Computed values

TiAgZn4 (P6/mmm)
functional: DFT (r2SCAN)
interband ε2 (3 eV): 15
interband ε2 (5 eV): 9.2

Ba6IrAg (P-31c)
functional: DFT (r2SCAN)
calculated band gap with spin-orbit coupling: 0.00 eV